compound & space group & case & functional & result \\
\hline
LaY$_3$I$_6$ & Cm, monoclinic & - & r2SCAN+rVV10 & formation enthalpy -1.33 eV atom⁻¹ \\
LuHfTaB$_6$ & P6/mmm, hexagonal & - & r2SCAN & magnetic moment 0.00 μB/atom \\
Zr$_2$NiZnB$_2$ & Amm2, orthorhombic & - & r2SCAN & mass per unit volume 7.03 g cm⁻³; cohesion energy 5.63 eV atom⁻¹; density of states at the Fermi level 0.35 per eV per atom \\
Ba$_5$La$_3$As$_6$ & P1, triclinic & no spin & r2SCAN & atomic volume 32.7 A^3/atom \\